First-principles data

crystal; symmetry; theory; calculated bandgap [eV]
ordered Mg0.75Zn0.25O; Pm-3m; DFT (PBE); 2.12